First-principles data

## orthorhombic K₂Fe(SO₄)F₃ (010) (Pbcn, no. 60), top layer 2 O, then S, 2 O, 2 K, F and 2 F, from the bulk band edges
r2SCAN+U results
ionisation energy: 7.9 eV

## NiV4S8 (C2/m), (20-1) surface, ending in Ni over S, 2 S, S and V, from the bulk band edges
DFT (r2SCAN) results
ionisation energy: 4.5 eV